rev-vdW-DF2 predicts that NH* → H* + N* on NH-precovered Ru(0001) (5.9 NH/nm²) (periodic surface cell of 1.02 square nanometres) (remark: not checked against measurements) has a surface reaction energy ΔE, each adsorbate in its own cell of -0.13 eV. optB88-vdW//r2SCAN+rVV10 gives the reaction O-H* + HfCl4 → O-HfCl3* + HCl at a full inhibitor layer of bis(dimethylamino)dimethylsilane (bound by SiMe2(NMe2)2 + H* → SiC4H12N* + C2H7N; 2.0 per nm²), less one molecule per cell, on β-Si3N4(0001) surface with OH and NH densities of 6.0 and 6.0 nm⁻², respectively (1.50 nm² periodic slab model) (remark: not checked against measurements; the slab has a lower form) a reaction energy from the separated reactants to the separated products of -0.37 eV. optB88-vdW//rev-vdW-DF2 gives the reaction Si3H8* → SiH3SiH2SiH2* + H* on Si-terminated hexagonal MoSi2(10-11) (remark: not checked against measurements; a bond is so stretched that an adsorbate may be little more than its pieces) a surface reaction energy ΔE, each adsorbate in its own cell of -0.97 eV. RPBE//rev-vdW-DF2 predicts that IrI3(ads) → IrI2(ads) + I(ads) on IrAl(110) with mixed Al/Ir termination (remark: this method puts whole depositions too far uphill) has a surface reaction energy ΔE, each adsorbate in its own cell of -0.54 eV. rev-vdW-DF2 gives Mo(NH3)(CO)4* → Mo(NH3)(CO)3* + CO* on the Mo/N-terminated β-Mo2N(001) surface (remark: this method puts whole depositions too far uphill) a surface reaction energy ΔE, each adsorbate in its own cell of -0.30 eV. rev-vdW-DF2//r2SCAN+rVV10 predicts that the reaction GaMe3 → GaMe2* + Me* (GaMe3 = trimethylgallium) on OH-terminated amorphous Al2O3 (7.2 OH nm⁻²) (1.11 nm² periodic slab model) (remark: not checked against measurements; one patch of a glass that a learned potential made; other bonds change too; the slab has a lower form) has a final-state energy with products adsorbed, relative to reactants at infinite separation of -0.51 eV. optB88-vdW//rev-vdW-DF2 predicts that the surface reaction Ni(CH2CHCH2)(CH2CHCH)_ads → Ni(CH2CHCH2)_ads + CH2CHCH_ads at the Ni/Si-terminated (111) surface of NiSi (remark: this method puts whole depositions too far uphill) has a surface reaction energy ΔE, each adsorbate in its own cell of -0.56 eV. optB88-vdW//rev-vdW-DF2 predicts that SiBrCl2(a) → SiCl2(a) + Br(a) on the Si-terminated (111) face of TiSi2, Strukturbericht C54 (remark: not checked against measurements) has a surface reaction energy ΔE, each adsorbate in its own cell of 0.01 eV.